KMgYH6 in P3m1 / MACE-MPA-0 (machine-learned potential) / lowest optical phonon frequency at Γ (imaginary shown as negative) -700.0 1/cm